Relaxed structures from a DFT study of these cases:
- the C-S pair (interstitial C and S on Ru's site) in Ru (P63/mmc); 96-site supercell
- interstitial C in Ru (P63/mmc); 96-site supercell
- S on Ru's site in Ru (P63/mmc); 96-site supercell

They can include metastable forms, forms that only their symmetry keeps from distorting, and reference structures, such as a clean host or a free molecule. Many lattices were held, and may come from another functional. Learned potentials proposed many of the starting structures, and made any amorphous part.

A supercell with interstitial C and S in place of Ru (1 C, 95 Ru and 1 S atoms), relaxed in r2SCAN:
97
Lattice="10.8325 0 0 -5.4162 9.3812 0 0 0 12.8055" pbc="T T T"
Ru 5.314 1.505 1.025
Ru 8.214 1.52 1.023
Ru 2.719 1.573 1.02
Ru -1.328 3.924 1.05
Ru 6.777 4.008 1.023
Ru -1.34 8.604 1.02
Ru -0.01 1.558 1.063
Ru 1.353 3.909 1.062
Ru 4.035 3.92 1.052
Ru -2.718 6.249 1.063
Ru 0 6.253 1.062
Ru 2.711 6.256 1.058
Ru 5.425 6.254 1.06
Ru -4.052 8.605 1.063
Ru 1.35 8.57 1.052
Ru 4.066 8.607 1.06
C 6.738 2.327 2.131
Ru 6.832 0.672 3.235
Ru 1.338 0.788 3.187
Ru 9.509 0.765 3.224
Ru -0.005 3.127 3.2
Ru 2.703 3.183 3.195
Ru 5.352 3.235 3.235
Ru 8.197 3.169 3.244
Ru -1.356 5.468 3.2
Ru 1.351 5.471 3.205
Ru 4.058 5.477 3.198
Ru 6.771 5.507 3.224
Ru -2.71 7.8 3.187
Ru 0.046 7.785 3.195
Ru 2.71 7.811 3.198
Ru 5.424 7.822 3.198
S 3.828 0.647 3.639
Ru 0.002 1.561 5.347
Ru 5.417 1.564 5.334
Ru 1.353 3.903 5.346
Ru -2.71 6.257 5.347
Ru -0.005 6.256 5.346
Ru 2.708 6.254 5.347
Ru 5.413 6.261 5.344
Ru -4.068 8.596 5.338
Ru 4.066 8.593 5.344
Ru 2.658 1.593 5.376
Ru 8.128 1.559 5.36
Ru -1.343 3.915 5.366
Ru 4.048 3.919 5.361
Ru 6.769 3.914 5.36
Ru -1.354 8.541 5.376
Ru 1.356 8.582 5.361
Ru 1.343 0.775 7.48
Ru 4.062 0.782 7.483
Ru 6.764 0.776 7.464
Ru 9.479 0.778 7.475
Ru -0.001 3.127 7.475
Ru 2.707 3.139 7.49
Ru 5.408 3.124 7.464
Ru 8.125 3.128 7.473
Ru -1.355 5.472 7.475
Ru 1.351 5.471 7.476
Ru 4.061 5.472 7.477
Ru 6.767 5.475 7.475
Ru -2.72 7.812 7.48
Ru 0.01 7.81 7.49
Ru 2.707 7.817 7.477
Ru 5.419 7.819 7.476
Ru -0.003 1.564 9.6
Ru 2.701 1.566 9.599
Ru 5.416 1.563 9.608
Ru 8.125 1.562 9.599
Ru -1.352 3.91 9.605
Ru 1.35 3.911 9.604
Ru 4.062 3.908 9.616
Ru 6.769 3.91 9.599
Ru 0 6.249 9.604
Ru -2.709 6.251 9.6
Ru 2.706 6.253 9.605
Ru 5.412 6.257 9.6
Ru -4.063 8.599 9.618
Ru -1.355 8.592 9.599
Ru 1.353 8.599 9.616
Ru 4.063 8.595 9.6
Ru 1.349 0.786 11.728
Ru 4.045 0.772 11.715
Ru 6.769 0.775 11.722
Ru 9.489 0.774 11.707
Ru 0.004 3.127 11.735
Ru 2.703 3.13 11.734
Ru 5.409 3.129 11.722
Ru 8.131 3.131 11.721
Ru -1.352 5.475 11.735
Ru 1.352 5.471 11.738
Ru 4.059 5.475 11.733
Ru 6.768 5.485 11.707
Ru -2.707 7.811 11.728
Ru 0 7.812 11.734
Ru 2.709 7.814 11.733
Ru 5.417 7.818 11.736

A supercell with interstitial C and S in place of Ru (1 C, 95 Ru and 1 S atoms), relaxed in r2SCAN:
97
Lattice="10.8325 0 0 -5.4162 9.3812 0 0 0 12.8055" pbc="T T T"
Ru 5.294 1.493 0.86
Ru 8.215 1.521 1.045
Ru 4.034 3.923 1.046
Ru 6.779 4.009 1.045
Ru 1.352 8.568 1.046
Ru -0.007 1.555 1.07
Ru 2.701 1.581 1.106
Ru -1.33 3.923 1.058
Ru 1.352 3.91 1.076
Ru -2.719 6.252 1.07
Ru -0.001 6.252 1.076
Ru 2.714 6.257 1.073
Ru 5.422 6.252 1.072
Ru -4.059 8.601 1.082
Ru -1.343 8.585 1.106
Ru 4.063 8.605 1.072
C 6.626 2.262 2.017
Ru 6.765 0.692 3.248
Ru 1.349 0.786 3.209
Ru 4.044 0.771 3.206
Ru 9.504 0.767 3.227
Ru -0.013 3.128 3.204
Ru 2.716 3.133 3.199
Ru 5.336 3.167 3.248
Ru 8.167 3.152 3.229
Ru -1.36 5.46 3.204
Ru 1.352 5.471 3.212
Ru 4.059 5.462 3.206
Ru 6.77 5.501 3.227
Ru -2.707 7.811 3.209
Ru 0.01 7.822 3.199
Ru 2.698 7.82 3.206
Ru 5.416 7.818 3.207
Ru 0 1.563 5.342
Ru 2.704 1.567 5.343
Ru 1.349 3.907 5.337
Ru -2.709 6.254 5.342
Ru -0.005 6.251 5.337
Ru 2.709 6.254 5.34
Ru 5.412 6.259 5.34
Ru -4.06 8.601 5.331
Ru -1.353 8.595 5.343
Ru 4.064 8.593 5.34
Ru 5.408 1.559 5.354
Ru 8.13 1.559 5.353
Ru -1.352 3.91 5.351
Ru 4.048 3.913 5.376
Ru 6.769 3.916 5.353
Ru 1.35 8.585 5.376
Ru 1.352 0.781 7.465
Ru 4.063 0.782 7.48
Ru 6.77 0.777 7.475
Ru 9.482 0.779 7.469
Ru -0.001 3.128 7.473
Ru 2.704 3.133 7.462
Ru 5.412 3.13 7.475
Ru 8.128 3.129 7.467
Ru -1.354 5.471 7.473
Ru 1.351 5.471 7.464
Ru 4.064 5.476 7.475
Ru 6.77 5.477 7.469
Ru -2.71 7.816 7.465
Ru 0.003 7.811 7.462
Ru 2.712 7.817 7.475
Ru 5.422 7.821 7.466
Ru 0.003 1.562 9.598
Ru 2.699 1.584 9.594
Ru 5.426 1.569 9.596
Ru 8.133 1.567 9.595
Ru -1.348 3.912 9.604
Ru 1.356 3.91 9.598
Ru 4.061 3.913 9.603
Ru 6.778 3.914 9.595
Ru -2.708 6.257 9.598
Ru 0.002 6.255 9.598
Ru 2.707 6.254 9.596
Ru 5.416 6.261 9.599
Ru -4.063 8.599 9.594
Ru -1.341 8.581 9.594
Ru 1.357 8.596 9.603
Ru 4.068 8.596 9.599
S 3.693 0.568 11.514
Ru 1.324 0.785 11.747
Ru 6.822 0.764 11.702
Ru 9.469 0.778 11.715
Ru 0.008 3.126 11.736
Ru 8.133 3.132 11.721
Ru 2.697 3.186 11.739
Ru 5.427 3.181 11.702
Ru -1.351 5.48 11.736
Ru 1.351 5.471 11.744
Ru 4.062 5.479 11.731
Ru 6.763 5.466 11.715
Ru -2.721 7.79 11.747
Ru 0.045 7.778 11.739
Ru 2.714 7.814 11.731
Ru 5.423 7.821 11.738

A supercell with interstitial C and S in place of Ru (1 C, 95 Ru and 1 S atoms), relaxed in r2SCAN:
97
Lattice="10.8325 0 0 -5.4162 9.3812 0 0 0 12.8055" pbc="T T T"
Ru 8.124 1.445 0.926
Ru 0.015 1.558 1.058
Ru 2.708 1.558 1.067
Ru 5.401 1.558 1.058
Ru -1.331 3.9 1.077
Ru 1.356 3.909 1.06
Ru 4.061 3.909 1.06
Ru 6.747 3.9 1.077
Ru -2.708 6.249 1.059
Ru -0.008 6.247 1.065
Ru 5.424 6.247 1.065
Ru 2.708 6.252 1.068
Ru -4.062 8.597 1.068
Ru -1.354 8.597 1.068
Ru 1.345 8.591 1.055
Ru 4.072 8.591 1.055
S 8.124 2.785 2.687
Ru 1.35 0.784 3.205
Ru 4.067 0.784 3.205
Ru 6.762 0.797 3.205
Ru 9.487 0.797 3.205
Ru 0.074 3.116 3.208
Ru 2.708 3.143 3.201
Ru 5.342 3.116 3.208
Ru -1.325 5.511 3.21
Ru 1.344 5.481 3.202
Ru 4.072 5.481 3.202
Ru 6.742 5.511 3.21
Ru -2.708 7.831 3.201
Ru 0.01 7.838 3.199
Ru 2.708 7.83 3.201
Ru 5.407 7.838 3.199
C 8.124 4.083 3.885
Ru -0.006 1.576 5.339
Ru 2.708 1.569 5.342
Ru 5.422 1.576 5.339
Ru 1.351 3.916 5.346
Ru 4.066 3.916 5.346
Ru 0.01 6.273 5.348
Ru 2.708 6.258 5.333
Ru 5.406 6.273 5.348
Ru -4.065 8.608 5.335
Ru -1.352 8.608 5.335
Ru 1.352 8.615 5.338
Ru 4.064 8.615 5.338
Ru 8.124 1.557 5.398
Ru -1.319 3.936 5.366
Ru 6.735 3.936 5.366
Ru -2.708 6.282 5.354
Ru 1.352 0.78 7.469
Ru 4.064 0.78 7.469
Ru 6.764 0.782 7.478
Ru 9.484 0.782 7.478
Ru 0.014 3.12 7.495
Ru 2.708 3.131 7.471
Ru 5.402 3.12 7.495
Ru 8.124 3.128 7.478
Ru -1.349 5.481 7.489
Ru 1.355 5.475 7.472
Ru 4.061 5.475 7.472
Ru 6.765 5.481 7.489
Ru -2.708 7.821 7.471
Ru 0.001 7.821 7.473
Ru 2.708 7.816 7.461
Ru 5.416 7.821 7.473
Ru 0.006 1.56 9.595
Ru 2.708 1.558 9.602
Ru 5.41 1.56 9.595
Ru 8.124 1.556 9.6
Ru -1.349 3.908 9.605
Ru 1.359 3.907 9.606
Ru 4.057 3.907 9.606
Ru 6.765 3.908 9.605
Ru 2.708 6.249 9.602
Ru -2.708 6.25 9.601
Ru 0.002 6.254 9.607
Ru 5.414 6.254 9.607
Ru -4.06 8.596 9.604
Ru -1.356 8.596 9.604
Ru 1.353 8.585 9.599
Ru 4.063 8.585 9.599
Ru 1.357 0.777 11.734
Ru 4.059 0.777 11.734
Ru 6.74 0.758 11.697
Ru 9.509 0.758 11.697
Ru 0.004 3.117 11.737
Ru 2.708 3.121 11.735
Ru 5.412 3.117 11.737
Ru 8.124 3.126 11.718
Ru -1.358 5.466 11.739
Ru 1.355 5.468 11.738
Ru 4.061 5.468 11.738
Ru 6.774 5.466 11.739
Ru -2.708 7.809 11.738
Ru -0.003 7.807 11.733
Ru 2.708 7.804 11.735
Ru 5.419 7.807 11.733

A supercell with interstitial C and S in place of Ru (1 C, 95 Ru and 1 S atoms), relaxed in r2SCAN:
97
Lattice="10.8325 0 0 -5.4162 9.3812 0 0 0 12.8055" pbc="T T T"
Ru 5.351 1.526 1.045
Ru 8.165 1.506 1.014
Ru -1.359 3.904 1.034
Ru 4.022 3.921 1.046
Ru 6.74 3.971 1.013
Ru 1.345 8.559 1.046
Ru -0.023 1.559 1.066
Ru 2.707 1.558 1.067
Ru 1.344 3.899 1.065
Ru -2.723 6.236 1.064
Ru 5.414 6.246 1.058
Ru -0.013 6.252 1.065
Ru 2.705 6.252 1.067
Ru -4.067 8.596 1.059
Ru -1.359 8.602 1.067
Ru 4.054 8.6 1.056
C 6.819 2.373 2.189
Ru 6.758 0.679 3.222
Ru 9.52 0.735 3.201
Ru 1.349 0.785 3.197
Ru 4.032 0.765 3.219
Ru 0.02 3.114 3.203
Ru 2.695 3.128 3.202
Ru 5.317 3.165 3.222
Ru -1.351 5.499 3.203
Ru 1.348 5.469 3.204
Ru 4.06 5.46 3.201
Ru 6.753 5.528 3.201
Ru -2.707 7.812 3.197
Ru -0.004 7.811 3.203
Ru 2.695 7.821 3.201
Ru 5.405 7.812 3.202
S 8.471 3.371 3.69
Ru 0.012 1.554 5.345
Ru 2.706 1.565 5.342
Ru 8.144 1.558 5.321
Ru 6.77 3.93 5.324
Ru -2.71 6.271 5.347
Ru 2.713 6.256 5.338
Ru 5.417 6.259 5.343
Ru -4.056 8.603 5.332
Ru -1.353 8.598 5.341
Ru 4.066 8.598 5.343
Ru 5.42 1.565 5.354
Ru 1.371 3.908 5.351
Ru 4.067 3.914 5.357
Ru 0.009 6.272 5.352
Ru 1.362 8.602 5.357
Ru -1.241 3.974 5.468
Ru 1.357 0.781 7.474
Ru 4.068 0.785 7.468
Ru 6.777 0.791 7.466
Ru 9.486 0.787 7.462
Ru 0.036 3.115 7.513
Ru 2.718 3.131 7.479
Ru 5.425 3.127 7.469
Ru 8.128 3.129 7.483
Ru -1.346 5.509 7.512
Ru 1.364 5.478 7.477
Ru 4.067 5.478 7.471
Ru 6.778 5.476 7.464
Ru -2.707 7.82 7.475
Ru 0.009 7.825 7.479
Ru 2.715 7.818 7.471
Ru 5.424 7.822 7.471
Ru 0.004 1.56 9.612
Ru 2.709 1.563 9.601
Ru 5.419 1.565 9.609
Ru 8.129 1.561 9.603
Ru -1.347 3.913 9.61
Ru 1.364 3.913 9.61
Ru 4.06 3.912 9.599
Ru 6.77 3.913 9.603
Ru -2.708 6.259 9.612
Ru 0.009 6.26 9.61
Ru 2.711 6.255 9.605
Ru 5.414 6.259 9.597
Ru -4.058 8.601 9.605
Ru -1.354 8.6 9.601
Ru 1.356 8.597 9.599
Ru 4.066 8.595 9.597
Ru 1.353 0.785 11.739
Ru 4.051 0.775 11.711
Ru 6.767 0.767 11.714
Ru 9.496 0.77 11.697
Ru -0.002 3.123 11.742
Ru 2.702 3.125 11.731
Ru 5.402 3.131 11.715
Ru 8.127 3.128 11.73
Ru -1.358 5.472 11.741
Ru 1.353 5.472 11.747
Ru 4.057 5.474 11.733
Ru 6.769 5.493 11.697
Ru -2.705 7.815 11.739
Ru -0.004 7.814 11.732
Ru 2.707 7.812 11.732
Ru 5.411 7.814 11.734
